DFT results

| Compound | Symmetry | Case | Functional | Remark | Result |
|---|---|---|---|---|---|
| amorphous Ga2O3 (a-Ga2O3) | - | O atom (bonded to 3 Ga at 1.81 to 1.97 Å), defect-free, quenched sample 4 | r2SCAN with semicore states | such values missed their lab check; a learned potential made the glass | quadrupole coupling C_Q of ¹⁷O 5.57 MHz |
| amorphous In-Ga-Zn oxide (In:Ga:Zn = 1:2:1) | - | Zn atom (neighbours O at 1.94, 1.97, 2.15 and 2.43 Å; H at 1.66 Å; nearest metal Zn at 2.97 Å; 1.66 Å from the defect) at an O vacancy holding one H (charge -1; as H on metal; the missing O was bonded to 1 In, 1 Ga and 1 Zn; nearest metals In at 2.0 Å, Zn at 2.1 Å, Ga at 2.6 Å, Ga at 3.2 Å and Zn at 3.5 Å) | LAK on r2SCAN geometries | such values missed their lab check; a learned potential made the glass; metals trap two of the electrons, and in HSE06 such forms are almost never as stable as charge +1; includes a lasting rearrangement of the glass | quadrupole coupling C_Q of ⁶⁷Zn 17.7 MHz; field-gradient asymmetry η 0.76 |
| polar Pca2₁ phase of Hf0.5Zr0.5O2 with 12.5 cat.% Te | - | stress-free, one quasi-random Hf14Zr14Te4O64 cell | r2SCAN+rVV10 | - | effective coordination number of Te 4.6; mean bond length of Te 2.066 Å; effective coordination number of Hf 6.8; mean bond length of Hf 2.137 Å; effective coordination number of Zr 6.7; mean bond length of Zr 2.149 Å |
| Zr at the fcc Cu Σ9 (221)[1-10] symmetric tilt GB | - | one solute atom per 0.77 nm² | PBEsol | only its sign in r2SCAN was checked against measurements | Rice-Wang change in the work of separation per solute atom (negative if embrittling) (solute at its most stable site on either fracture surface) 0.31 eV |
| monoclinic HfO2 | - | N_i-N_i pair, charge +2, at a 3-fold site of O, C1 symmetry, local vibrational mode: the 2nd highest of 4 | RPBE at r2SCAN's lattice | its lab check passed, but had no case like this | harmonic wavenumber 1195 cm-1 |
| hydrogen-terminated Si0.5Ge0.5(100) (2×1 reconstruction, one hydrogen atom at each end of every dimer) | - | band of the antisymmetric Mo-O stretch of O bonded to Mo (one mode per cell) at the reacting site after the step Si-H* + MoO2Cl2 → Si-MoO2Cl* + HCl, 1.2 nm² cell | r2SCAN+rVV10 | one random arrangement of the alloy; the product may have lower forms | harmonic wavenumber 970 cm-1; harmonic wavenumber with D in place of H 970 cm-1 |
| wurtzite GaN with Sc on 16.7% of the cation sites | - | (0001) film at -1% biaxial strain, one quasi-random Ga40Sc8N48 cell, single domain | r2SCAN+rVV10 | - | clamped-ion piezoelectric constant e33 -0.94 C/m²; internal-strain part of the piezoelectric constant e33 1.92 C/m²; clamped-ion elastic constant C33 423 GPa |
| clean cobalt (0001) surface | - | ordered monolayer of the thiol C11H24S (R-SH → RS* + ½ H2, R = undecyl), 4.76 molecules per nm², 1 per cell | r2SCAN+rVV10 on rev-vdW-DF2 geometries | not checked against measurements; uncertain by about 0.2 μB | change in the ferromagnetic slab's spin moment on coating 0.0 μB per molecule |
| pristine W(110) | - | reaction SiMe2(NMe2)2 → SiMe2(NMe2)* + NMe2* (SiMe2(NMe2)2 = bis(dimethylamino)dimethylsilane), 1.13 nm² cell | r2SCAN+rVV10 | crowded by its periodic images | Si-N distance at the transition state (a bond that the reaction breaks) 2.40 Å; lower bound on the transition state's imaginary frequency 85 cm-1 |
| amorphous 2:3:1 indium-gallium-zinc oxide | - | Ga atom (neighbours O at 1.80, 1.87 and 2.09 Å; nearest metal Zn at 3.10 Å; 1.73 Å from the defect) with the most spin in its sphere at an O vacancy (charge +1; the missing O was bonded to 1 In and 2 Ga; nearest metals Ga at 1.7 Å, In at 2.1 Å, Ga at 2.3 Å, Ga at 3.2 Å and Ga at 3.7 Å) | r2SCAN | a learned potential made the glass; this form is never the stable one in HSE06 | net s spin on the atom (in its PAW sphere) 0.131 electrons; net p spin on the atom (in its PAW sphere) 0.110 electrons; net d spin on the atom (in its PAW sphere) 0.002 electrons |
| polar Pca2₁ phase of HfO2 with 6.25 cat.% Ti | - | (001) film at -3% biaxial strain, one quasi-random Hf30Ti2O64 cell, uniform polarization reversal through the tetragonal structure | r2SCAN+rVV10 | the tetragonal structure is no minimum here, so the path may pass by others | volume per cation site (at the transition state) 31.47 Å³; calculated band gap (at the transition state) 3.41 eV |
| wurtzite BeO | P6_3mc | point defect Va_Be, in its lowest form at each charge | r2SCAN | not checked against measurements | relaxation volume (charge 0) 2.1 Å³; slope of the formation energy with tensile biaxial strain in the (001) plane (charge 0) -42 meV/%; slope of the formation energy with tensile strain under uniaxial stress along [100] (charge 0, minimum over orientations) -25 meV/%; slope of the formation energy with tensile strain under uniaxial stress along [100] (charge 0, maximum over orientations) -11 meV/% |
| an O vacancy near the interface of Al2O3 on Ge(001) | - | 0.4 Å into the amorphous Al2O3 from interface 1, the upper (001) face of Ge against Al2O3, total charge +1, reaction: H in the O vacancy → the vacancy + H on a nearby anion | HSE06 | one path at one site in one model; an end point may not be fully relaxed; may include a change elsewhere in the stack; more than one step, with one saddle converged; the path dips below its end; the products have a lower arrangement; not checked against measurements | reverse barrier 0.61 eV |
| an O vacancy near the interface of SiO2 on the polar faces of 4H-SiC | - | 5.2 Å into the amorphous SiO2 from interface 1, the Si face, (0001), of 4H-SiC against SiO2, total charge 0, reaction: Si-Si + H2O → Si-OH + H-Si | r2SCAN+rVV10 | one path at one site in one model; not checked against measurements | energy of the initial state relative to the neutral site alone and H2O in the gas -0.34 eV; energy of the transition state relative to the neutral site alone and H2O in the gas 0.90 eV; energy of the final state relative to the neutral site alone and H2O in the gas -2.29 eV |
| coplanar Mo_S–V_S defect pair in 2D 2H-MoS2 (free-standing monolayer) | - | - | HSE06 | - | most stable charge with Fermi level in mid gap 0.00 e; highest stable charge 1 e; lowest stable charge -1 e |
| excess In atom in non-crystalline Al2O3 | - | charge +1, mean over cells | PBEsol on r2SCAN geometries | not checked against measurements; a learned potential made the glass; a lower path may be missing | barrier to migrate 10 Å from its lowest site 3.87 eV |
| bare (110) face of NiAl | - | Si atom (in C2H6ClSi; bonded to 2 C and Cl, and to Ni of the surface) of reacted SiMe2Cl2 (split into C2H6ClSi (on Al and Ni) and Cl (on Al and Ni)), coverage 1.08 per nm² | RPBE ΔSCF on r2SCAN+rVV10 geometries | not checked against measurements; other products may be lower | core-level Si 2p3/2 binding-energy shift (relative to Si bonded to 2 C and 2 Cl in gaseous SiMe2Cl2, after adding the adsorbate-free surface's work function) -2.98 eV |
| aluminum-rich antiphase boundary in CsCl-type OsAl lying on (1 0 0) with a phase shift of 1/2[1 -1 1] | - | - | PBEsol + Landauer transport | the same calculation in r2SCAN missed its lab check on pure metals' clean boundaries | specific resistance 2.89 fΩ m²; mean electron reflection probability 78.4 %; Landauer conductance per area 0.2715 ×10¹⁵ S/m² |
| reaction Hdmap* → dmap* + H* on Ni/Si-terminated NiSi(010) (axes b < a < c) | - | Hdmap: 1-dimethylamino-2-propanol, dmap: 1-dimethylamino-2-propoxide | harmonic transition-state theory on RPBE//rev-vdW-DF2 | - | log10 of the forward rate constant in s⁻¹ (200 °C) 11.2; log10 of the forward rate constant in s⁻¹ (300 °C) 11.5; log10 of the forward rate constant in s⁻¹ (400 °C) 11.7; log10 of the backward rate constant in s⁻¹ (300 °C, per site at unit coverages) 2.1; log10 of the reaction probability per collision from the gas (300 °C) -8.5 |
| GaInZnO4 | R3m | point defect Li_Zn, ordered model, charge -1, no free-carrier scattering, 1e20 defects/cm³, 300 K, relaxation-time approximation | PBEsol (partly with r2SCAN force constants) + T-matrix and Boltzmann transport | the same calculation in r2SCAN missed its lab check on dopants that give free carriers; the defect's scattering is probably a little low; the real, disordered material conducts heat much less well | phonon frequency (below which 50% of the heat is carried) 1.5 THz; phonon mean free path (below which 50% of the heat is carried) 230 nm |
| GaN(10-10) surface with every topmost Ga capped by one NH2 and every topmost N by one H | - | C atom (in C6H6N; bonded to N and 2 C) of the adsorbed product of the step NH2* + aniline → NHPh* + NH3, coverage 1.01 per nm² | r2SCAN+rVV10 | the product may have lower forms | bond length C-N 1.39 Å; shortest bond length C-C 1.40 Å; longest bond length C-C 1.41 Å; height above the adsorbate-free surface's top heavy atom 1.2 Å |
| Mo(NH2)Cl* → MoCl* + NH2* on the Mo/N-terminated β-Mo2N(001) surface | - | - | harmonic transition-state theory on optB88-vdW//rev-vdW-DF2 | the same calculation in rev-vdW-DF2 missed its lab check on barriers | log10 of the backward rate constant in s⁻¹ (300 °C, per site at unit coverages) 8.9 |
| gaseous Pd(allyl)(OH) | - | name: (allyl)(hydroxo)palladium | ωB97M-V//ωB97X-D3(BJ) | - | O 2p share of the orbital emptied by vertical ionization 48 %; Pd 4d share of the orbital emptied by vertical ionization 37 %; C 2p share of the orbital emptied by vertical ionization 7 %; share of the orbital emptied by vertical ionization that lies outside the free atoms' occupied shells 5 %; root-mean-square radius of the orbital emptied by vertical ionization 1.5 Å |
| the reaction Al(CH3CH(CH3)O)(C2H5)2* → Al(CH3CH(CH3)O)(C2H5)* + C2H5* on Al-terminated Al3Ti(110) | - | - | RPBE//rev-vdW-DF2 | no saddle, as the path falls straight to the products; a reactant or product has no intact minimum | energy of the proposed path's top relative to the gas-phase reactant -0.42 eV |